Calculations on a neutral Y vacancy (3-fold site) in Y8GaTe4S3 [R-3m] (32-atom cell, from the pure elements) with r²SCAN yield a formation energy of 1.33 eV.
With r²SCAN, we obtain for a neutral Sn-on-Ga antisite (next to 2 Ga and 1 Sn) in Ba2Ga3Sn [Pmm2] (24-atom cell, from the pure elements) a formation energy of -0.10 eV.
Calculations on a neutral chlorine vacancy defect (site 1 of 2) in BaZnCl<sub>4</sub> [Pbcn, #60] (24-atom cell, from the pure elements) with HSE (remark: doubtful: it includes the strain energy of another functional's geometry) yield a formation energy of 3.84 eV.
With GGA-PBEsol, we obtain for a neutral antimony vacancy defect (4-fold site) in MgLaSb<sub>2</sub> [P4/nmm, #129] (32-atom cell, from the pure elements) a formation energy of 2.66 eV.
Calculations on a neutral tungsten vacancy defect (site 2 of 2) in NbW<sub>4</sub>CrN<sub>6</sub> [P-6m2, #187] (48-atom cell, from the pure elements) with GGA-PBEsol (remark: not the ground state; doubtful) yield a formation energy of -0.85 eV.
With LDA, we obtain for neutral copper in an interstitial position in InGaN<sub>2</sub> [Cc, #9] (32-atom cell, from the pure elements) (remark: doubtful: it includes the strain energy of another functional's geometry) a formation energy of 3.61 eV.
Calculations on a neutral oxygen vacancy defect (next to 1 Cd, 1 Mg and 2 Zn) in MgCdZn<sub>4</sub>O<sub>6</sub> [P3, #143] (36-atom cell, from the pure elements) with LDA (remark: doubtful: it includes the strain energy of another functional's geometry) yield a formation energy of 4.03 eV.
With GGA-PBEsol, we obtain for a neutral zirconium vacancy defect in ZrTiFe<sub>2</sub> [P4/mmm, #123] (32-atom cell, from the pure elements) a formation energy of 2.93 eV.
With SevenNet-0+D3(BJ) (machine-learned potential), we obtain for a neutral copper-on-sulfur antisite defect (5-fold site) in KThCuS<sub>3</sub> [Cmcm, #63] (36-atom cell, from the pure elements) a formation energy of 4.20 eV.
Calculations on a neutral Zn-on-Sn antisite (4-fold site) in CaZn2Sn2 [P4/nmm] (30-atom cell, from the pure elements) with HSE (remark: doubtful: it includes the strain energy of another functional's geometry) yield a formation energy of -0.25 eV.
With LDA, we obtain for a neutral strontium vacancy defect (3-fold site) in orthorhombic Sr<sub>2</sub>Si (24-atom cell, Sr-rich) (remark: doubtful: it includes the strain energy of another functional's geometry) a formation energy of 2.66 eV.
With GGA-PBEsol, we obtain for a neutral platinum-on-magnesium antisite defect (4-fold site) in Mg<sub>6</sub>RhPt [C2/m, #12] (32-atom cell, from the pure elements) a formation energy of -0.41 eV.